Computed values

[r2SCAN+rVV10] freestanding (110)-oriented tetragonal Hf0.5Zr0.5O2 (P42/nmc) thin film with a thickness of 8 cation layers, indexed on a 3.6 × 3.6 × 5.2 Å cell, Hf and Zr in alternate planes, bare (remark: the same calculation in HSE06 missed its lab check; it may have no barrier to the lower form; only metastable; the k-mesh can miss a band edge): mean bulk-based ionization potential (IP) of the top and bottom surfaces = 7.99 eV
[r2SCAN+rVV10] polar o-HfO2 (011) (bulk Pmn2_1, free-standing slab, 5 cation layers), indexed on a 3.4 × 5.1 × 3.8 Å cell, 1×2 cell, with 1 × (O²⁻ added on the positive face and O²⁻ taken off on the negative face) per 87 Å² cell (remark: not checked against measurements; it may have no barrier to the lower form; only metastable; the k-mesh can miss a band edge): ionization energy at the positive polar face = 6.65 eV, ionization potential of the negatively polarized surface = 7.19 eV, Eea (positively polarised face) = 2.84 eV, electron affinity E_vac − EC on the side with negative bound polarization charge = 3.38 eV, calculated Eg (counting any surface states) = 3.81 eV
[HSE06 on r2SCAN+rVV10 geometries] freestanding (110)-oriented tetragonal ZrO2 (P42/nmc) thin film with a thickness of 2 cation layers, indexed on a 3.6 × 3.6 × 5.2 Å cell, bare, held to its symmetry (remark: this method missed its lab check; keeps its phase only while its symmetry is held; the k-mesh can miss a band edge): mean bulk-based ionization potential (IP) of the top and bottom surfaces = 8.23 eV